Computed values

[HSE06 hybrid DFT] tetragonal Mn₂Sn (P4/nmm): calculated band gap = 0.0 eV